## the reaction CH2OH* → CHOH* + H* on Ru(10-15)
RPBE//rev-vdW-DF2 results
remark: not checked against measurements
reaction energy relative to isolated adsorbed species, without coadsorbate interactions: -0.17 eV

## Mo(110) whose terrace holds 8.0 O atoms per nm², etch step *MoO + *O → MoO2(g) (the Mo is an adatom, and takes O from the terrace), lateral cell area of 1.12 nm²
r2SCAN+rVV10 results
remark: not checked against measurements; the initial surface has a lower form
ΔE_rxn (to adsorbed products): 0.17 eV
E_rxn to the adsorbed product (lowest-energy configuration found): -0.36 eV